Calculated properties

We ran LAK on ordered Ba2Mg0.5Zn0.5 [P4/mmm] and found that its density of states N(E) averaged over approximately EF ± 0.2 eV is 0.989 states/eV per atom. When Zn4SnSe5 [I4/mmm] (on the lattice of Cd4SnSe5) is calculated with r2SCAN, the density of states N(E) averaged over approximately EF ± 0.2 eV is 0.180 states/eV per atom. When Cu5AgSi [P4/mmm] is calculated with PBEsol, the density of states N(E) averaged over approximately EF ± 0.2 eV is 0.341 states/eV per atom. When CuSiP2 [P-4m2] is calculated with PBEsol, the density of states N(E) averaged over approximately EF ± 0.2 eV is 0.330 states/eV per atom, the mean Fermi speed is 5.038 10⁵ m/s, the GH is 41.08 GPa, the VRH-averaged elastic modulus E is 109.0 GPa, the elastic stiffness coefficient c11 is 142.7 GPa and the elastic stiffness coefficient c12 is 74.65 GPa. We ran PBEsol on W5Ag [Cmmm] (+2% biaxial strain in the (001) plane, other dimensions held) and found that its density of states N(E) averaged over approximately EF ± 0.2 eV is 0.940 states/eV per atom, its strain energy is 24.31 meV atom⁻¹ and its half-trace of the in-plane stress tensor (compression negative) is 11.48 GPa. We ran optB86b-vdW on Zr2TiAu [P4/mmm] (-1.6% biaxial strain in the (100) plane) and found that its density of states N(E) averaged over approximately EF ± 0.2 eV is 0.854 states/eV per atom and its mean Fermi speed is 2.823 10⁵ m/s. When Mn2FeMoO6 [R3] is calculated with PBEsol (remark: doubtful), the density of states N(E) averaged over approximately EF ± 0.2 eV is 0.574 states/eV per atom, the DOS spin polarization near EF is -55.93 %, the GH is 34.16 GPa, the VRH-averaged elastic modulus E is 95.64 GPa, the elastic stiffness coefficient c11 is 197.6 GPa and the elastic stiffness coefficient c12 is 130.0 GPa. When Ti3VC2P2 [P3m1] is calculated with HSE06, the density of states N(E) averaged over approximately EF ± 0.2 eV is 0.325 states/eV per atom. When HfZrCN [Pmn21] (on the lattice of HfMoCN) is calculated with PBEsol, the density of states N(E) averaged over approximately EF ± 0.2 eV is 0.260 states/eV per atom. When Hf3TiIn [Imm2] is calculated with HSE06, the density of states N(E) averaged over approximately EF ± 0.2 eV is 0.616 states/eV per atom. We ran TM on Mg5Ag3 [Cmmm] and found that its density of states N(E) averaged over approximately EF ± 0.2 eV is 0.283 states/eV per atom. We ran HSE06 on Ta3Ru4Cu [Pmmm] (+3% uniaxial strain along [001]) and found that its density of states N(E) averaged over approximately EF ± 0.2 eV is 0.106 states/eV per atom, its strain energy is 12.14 meV atom⁻¹ and its longitudinal stress in uniaxial tension (+) or compression (−) is 8.642 GPa.